DFT results

PBEsol gives tetragonal PbZnO$_{2}$ in P4/nmm, no. 129 (+3% biaxial strain in the (001) plane, other dimensions held) (remark: doubtful: the gap is so narrow that the bands may be inverted) an electron effective mass of 0.24 m_0.
r2SCAN gives cubic KBH$_{4}$ in F$\bar{4}$3m, no. 216 (-2% uniaxial strain along [110]) (remark: doubtful) an electron effective mass of 0.65 m_0.
PBE predicts that orthorhombic SrCaZr$_{2}$O$_{6}$ in Imm2, no. 44 has an electron effective mass of 0.72 m_0.
PBE+D3 predicts that GaAlSb2 in P3m1 (+1.5% uniaxial strain along [11-20], other dimensions held) has an electron effective mass of 0.04 m_0.
PBEsol gives trigonal Cu$_{4}$InGa$_{3}$O$_{8}$ in P$\bar{3}$m1, no. 164 (+2.25% shear strain between [11-20] and [0001]) an electron effective mass of 0.54 m_0.
BLYP gives 2H-SiC (+2.25% shear strain between [1-100] and [0001]) an electron effective mass of 0.39 m_0. When unstrained SiC (α, P63mc) is measured, the electron mass is 0.6 m_e (averaged effective mass).
PBE+D3(BJ) predicts that MoSeTe in R3m (+1.5% shear strain between [1-100] and [0001]) (remark: doubtful) has an electron effective mass of 0.54 m_0.
PBEsol gives tetragonal ordered In$_{0.5}$Al$_{0.5}$Sb in P$\bar{4}$m2, no. 115 (+0.5% uniaxial strain along [100]) an electron effective mass of 0.04 m_0.
PBEsol gives orthorhombic Pt$_{3}$ZnO$_{6}$ in Cmmm, no. 65 (+1% uniaxial strain along [100]) (remark: doubtful) an electron effective mass of 0.63 m_0.
PBE gives cubic perovskite KNbO$_{3}$ (remark: doubtful) an electron effective mass of 0.39 m_0.
PBE+D3 predicts that trigonal PbHgZnTe$_{3}$ in P3m1, no. 156 has an electron effective mass of 0.12 m_0.
SCAN gives tetragonal In$_{5}$AlP$_{6}$ in P$\bar{4}$m2, no. 115 an electron effective mass of 0.10 m_0.
LDA predicts that ZnCd5Se5Te in Cm (remark: doubtful: the gap is so narrow that the bands may be inverted) has an electron effective mass of 0.04 m_0.
r2SCAN gives orthorhombic SrSi$_{6}$N$_{8}$ in Imm2, no. 44 (-4.5% uniaxial strain along [001], other dimensions held) an electron effective mass of 1.69 m_0.
PBEsol predicts that Zn4HfSiO8 in I-4 has an electron effective mass of 0.33 m_0.
mBJ predicts that rhombohedral Ga$_{2}$InN$_{3}$ in R3, no. 146 has an electron effective mass of 0.19 m_0.
PBE predicts that monoclinic ordered Sc$_{0.5}$In$_{0.5}$N in Cm, no. 8 has an electron effective mass of 0.19 m_0.
PBEsol predicts that delafossite CuInO2 in R-3m (+1% biaxial strain in the (10-10) plane, other dimensions held) (remark: doubtful: the gap is so narrow that the bands may be inverted) has an electron effective mass of 0.48 m_0.
PBEsol predicts that InGa3Al3N7 in Cm has an electron effective mass of 0.21 m_0.
PBEsol gives perovskite KZnF3 in Pm-3m (-2.25% uniaxial strain along [001], other dimensions held) an electron effective mass of 0.44 m_0.
optB88-vdW gives orthorhombic In$_{2}$AlN$_{3}$ in Immm, no. 71 an electron effective mass of 0.14 m_0.
PBEsol gives Mg2CdZnO4 in P4/mmm (at 6 GPa) (remark: doubtful: the gap is so narrow that the bands may be inverted) an electron effective mass of 0.22 m_0.
PBE gives triclinic ordered Hf$_{0.25}$Zr$_{0.75}$O$_{2}$ in P1, no. 1 an electron effective mass of 1.48 m_0.
mBJ predicts that tetragonal ordered CdTe$_{0.5}$Se$_{0.5}$ in P$\bar{4}$m2, no. 115 (-3.6% biaxial strain in the (110) plane) has an electron effective mass of 0.15 m_0.